Simulation summary

Ag3Ge4La12LiS28 (space group #143), (10-11) face by r²SCAN (remark: may be polar) → surface formation energy 0.71 J/m^2
As3PbPd4 (space group #44), (121) face by r²SCAN → surface formation energy 0.73 J/m^2
Cs2S4Zn3 (space group #72), (001) face by r²SCAN → surface formation energy 0.28 J/m^2
Nb2W3 (space group #139), (110) face by r²SCAN → surface formation energy 3.04 J/m^2